* rhombohedral MoNbCSi in R3m, no. 160, -1.2% equibiaxial strain in (11-20): PET-MAD-S 1.6 (machine-learned potential) energy relative to the unstrained structure 3.819 meV atom⁻¹, average of the two in-plane principal stresses (tension taken as positive) -3.929 GPa
* tetragonal Ba2FeNiO6 (barium iron nickel oxide) in P4/mmm, no. 123: PBE density of states within about 0.2 eV of the Fermi energy 0.713 states/eV per atom, spin polarization ratio near the Fermi energy -65.55 %, highest spin magnetic moment among all atomic sites 2.801 μB
* LaPd2 in P6/mmm, +1% biaxial strain in the (0001) plane: r2SCAN calculated VBM–CBM gap 0.0 eV
* ThCr2Si2-type Fe2BaAs2, biaxially strained by +3% in the (001) plane, cell otherwise fixed: PBEsol average nearest-neighbor distance 2.543 Å, shortest center-to-vertex distance in the As coordination polyhedron 2.318 Å, longest As–neighbour distance in the first coordination sphere 2.318 Å
* rhombohedral Zr2Hf2CN3 in R-3m, no. 166, +3% equibiaxial strain in (0001): PBE density of states within about 0.2 eV of the Fermi energy 0.327 states/eV per atom, energy relative to the unstrained structure 31.03 meV atom⁻¹, average of the two in-plane principal stresses (tension taken as positive) 13.29 GPa
* thortveitite-type Mg2As2O7, ε_[100] = -1%, uniaxial: PET-OMat-S (machine-learned potential) energy relative to the unstrained structure 0.362 meV atom⁻¹, axial stress under uniaxial loading (tensile positive) -0.928 GPa
* trigonal Co2NiGe6 (cobalt nickel germanide) in P-3m1, no. 164: PBE (remark: doubtful) density of states within about 0.2 eV of the Fermi energy 0.277 states/eV per atom
* hexagonal InS (indium sulfide) in P63/mmc, no. 194, 2 GPa: PBE+D3(BJ) calculated smallest direct gap 0.892 eV; vs expt.: InS (β, orthorhombic) at ambient pressure: smallest direct gap 2.58 eV